1. CuCrHfS4 (Imma, #74), at a temperature of 300 K: r2SCAN cubic forces at classical thermal displacements percent of harmonic 19, four phonon percent of heat carrying phonons scattering 9, tunnelling percent of conductivity 3
2. CaMg14FeO16 (Pmmm, #47): r2SCAN+U and HSE06 electronic permittivity 3.14, ionic permittivity 8.18, refractive index 1.77, birefringence 0.016, reflectance below the gap 0.077, electronic polarisability 30.8 Å³ per formula unit
3. GeSe2 (Fdd2): HSE06 electronic permittivity 5.79, refractive index 2.41, birefringence 0.183, reflectance below the gap 0.171, electronic polarisability 12.8 Å³ per formula unit [lab value: GeSe2 (phase not stated): refractive index = 2.65 (at 589 nm, least principal value)]
4. Al4TiO8 (C2/m, #12), mobile electrons: HSE06 with spin–orbit coupling Seebeck coefficient at 600 K (doping 1e+18 per cm³) -733 μV/K, Seebeck coefficient at 600 K (doping 1e+19 per cm³) -534 μV/K, Seebeck coefficient at 600 K (doping 1e+20 per cm³) -335 μV/K, Seebeck coefficient at 600 K (doping 1e+21 per cm³) -128 μV/K